{"formula": "Br6KMnPu", "sg": "P-31c", "xc": "DFT-HSE06", "calculated band gap [eV]": 3.39}
{"formula": "Cr3MnNa4Se8", "sg": "R-3m", "xc": "DFT-HSE06", "calculated band gap [eV]": 0.00}
{"formula": "La6CoNiIn2", "sg": "P-1", "xc": "DFT-r2SCAN", "calculated band gap [eV]": 0.00}
{"formula": "KGaH4", "sg": "P42/nmc", "xc": "DFT-HSE06", "calculated band gap [eV]": 5.65}
{"formula": "Ir3MnO12Rb2", "sg": "R-3m", "xc": "DFT-r2SCAN", "calculated band gap [eV]": 0.00}
{"formula": "CH6N8O5", "sg": "P21/m", "xc": "DFT-HSE06", "calculated band gap [eV]": 4.61}
{"formula": "OZr2", "sg": "P42/mnm", "xc": "DFT-HSE06", "calculated band gap [eV]": 0.00}
{"formula": "GdHOSe", "sg": "P21/m", "xc": "DFT-HSE06", "calculated band gap [eV]": 3.12}
{"formula": "Al2Ba2S5", "sg": "C2/c", "xc": "DFT-HSE06", "calculated band gap [eV]": 4.25}
{"formula": "O12P2STaY", "sg": "Cc", "xc": "DFT-HSE06", "calculated band gap [eV]": 4.80}
{"formula": "HfPdPtSc", "sg": "F-43m", "xc": "DFT-r2SCAN", "calculated band gap [eV]": 0.00}
{"formula": "CsCu2F4", "sg": "I41/a", "xc": "DFT-r2SCAN", "calculated band gap [eV]": 0.00}
{"formula": "MgRhGa", "sg": "P-6m2", "xc": "DFT-r2SCAN", "calculated band gap [eV]": 0.00}
{"formula": "La2N3Ni", "sg": "Immm", "xc": "DFT-HSE06", "calculated band gap [eV]": 0.00}
{"formula": "LaMn5O13Sr4", "sg": "Pm", "xc": "DFT-HSE06", "calculated band gap [eV]": 2.63}
{"formula": "BaAs", "sg": "Immm", "xc": "DFT-HSE06", "calculated band gap [eV]": 0.75}
{"formula": "NiBr2F8", "sg": "P-1", "xc": "r2SCAN+rVV10", "calculated band gap [eV]": 2.76}
{"formula": "CoIr", "sg": "P-6m2", "xc": "DFT-r2SCAN", "calculated band gap [eV]": 0.00}
{"formula": "C18H9BO3", "sg": "C2/c", "xc": "DFT-HSE06", "calculated band gap [eV]": 3.45}
{"formula": "BPtRh3", "sg": "C2/m", "xc": "DFT-r2SCAN", "calculated band gap [eV]": 0.00}
{"formula": "BiGaSnO5", "sg": "C2/c", "xc": "DFT-r2SCAN", "calculated band gap [eV]": 2.43}
{"formula": "Sr3Fe3TaSi2O14", "sg": "P321", "xc": "DFT-HSE06", "calculated band gap [eV]": 4.12}
{"formula": "Al2S3", "sg": "Cc", "experimental value": "Al2S3 (wurtzite): band gap = 4.1 eV (298 K)", "xc": "DFT-HSE06", "calculated band gap [eV]": 3.99}
{"formula": "RbLi2TeCl", "sg": "I4mm", "xc": "DFT-HSE06", "calculated band gap [eV]": 3.05}